Computed values

formula	method	remark	result
amorphous W59Cu41 alloy (at.%)	r2SCAN	a learned potential made the glass; this method failed its lab check	total thermal conductivity (100 K) 2.04 W/(m K); total thermal conductivity (150 K) 2.91 W/(m K); total thermal conductivity (200 K) 3.75 W/(m K); total thermal conductivity (250 K) 4.59 W/(m K); total thermal conductivity (400 K) 7.12 W/(m K); total thermal conductivity (500 K) 8.83 W/(m K)
amorphous Cu75Zr25	r2SCAN	a learned potential made the glass; some cells are partly ordered; this method failed its lab check	total thermal conductivity (600 K) 10.1 W/(m K)
amorphous Ti64W6B30 alloy (at.%)	r2SCAN	a learned potential made the glass; this method failed its lab check	total thermal conductivity (600 K) 7.92 W/(m K)
amorphous Ni63B37 alloy (at.%)	r2SCAN	a learned potential made the glass; this method failed its lab check	total thermal conductivity (100 K) 2.19 W/(m K); total thermal conductivity (150 K) 3.15 W/(m K); total thermal conductivity (200 K) 4.04 W/(m K); total thermal conductivity (250 K) 4.90 W/(m K); total thermal conductivity (400 K) 7.45 W/(m K); total thermal conductivity (500 K) 9.16 W/(m K)
amorphous Ti45Ta23B32 alloy (at.%)	r2SCAN	a learned potential made the glass; this method failed its lab check	total thermal conductivity (600 K) 8.34 W/(m K)
amorphous Ni50W30B20 alloy	r2SCAN	a learned potential made the glass; this method failed its lab check	total thermal conductivity (100 K) 2.02 W/(m K); total thermal conductivity (150 K) 2.86 W/(m K); total thermal conductivity (200 K) 3.65 W/(m K); total thermal conductivity (250 K) 4.43 W/(m K); total thermal conductivity (400 K) 6.79 W/(m K); total thermal conductivity (500 K) 8.38 W/(m K)
amorphous Ta77N23	r2SCAN	a learned potential made the glass; some cells are partly ordered; this method failed its lab check	total thermal conductivity (600 K) 8.19 W/(m K)
amorphous W62Ni14Nb13Mo11 alloy (at.%)	r2SCAN	a learned potential made the glass; some cells are partly ordered; this method failed its lab check	total thermal conductivity (100 K) 2.39 W/(m K); total thermal conductivity (150 K) 3.39 W/(m K); total thermal conductivity (200 K) 4.36 W/(m K); total thermal conductivity (250 K) 5.31 W/(m K); total thermal conductivity (400 K) 8.15 W/(m K); total thermal conductivity (500 K) 10.1 W/(m K)
amorphous W79Ta21 alloy (at.%)	r2SCAN	a learned potential made the glass; some cells are partly ordered; this method failed its lab check	total thermal conductivity (100 K) 2.25 W/(m K); total thermal conductivity (150 K) 3.18 W/(m K); total thermal conductivity (200 K) 4.07 W/(m K); total thermal conductivity (250 K) 4.96 W/(m K); total thermal conductivity (400 K) 7.61 W/(m K); total thermal conductivity (500 K) 9.40 W/(m K)
amorphous Zr70B30 alloy	r2SCAN	a learned potential made the glass; this method failed its lab check	total thermal conductivity (100 K) 1.77 W/(m K); total thermal conductivity (150 K) 2.49 W/(m K); total thermal conductivity (200 K) 3.19 W/(m K); total thermal conductivity (250 K) 3.87 W/(m K); total thermal conductivity (400 K) 5.91 W/(m K); total thermal conductivity (500 K) 7.28 W/(m K)
amorphous W76Si24 alloy (at.%)	r2SCAN	a learned potential made the glass; this method failed its lab check	total thermal conductivity (100 K) 1.93 W/(m K); total thermal conductivity (150 K) 2.73 W/(m K); total thermal conductivity (200 K) 3.49 W/(m K); total thermal conductivity (250 K) 4.24 W/(m K); total thermal conductivity (400 K) 6.48 W/(m K); total thermal conductivity (500 K) 7.99 W/(m K)
a-Ta60Si20N20	r2SCAN	a learned potential made the glass; some cells are partly ordered; this method failed its lab check	total thermal conductivity (100 K) 1.44 W/(m K); total thermal conductivity (150 K) 2.02 W/(m K); total thermal conductivity (200 K) 2.59 W/(m K); total thermal conductivity (250 K) 3.16 W/(m K); total thermal conductivity (400 K) 4.90 W/(m K); total thermal conductivity (500 K) 6.09 W/(m K)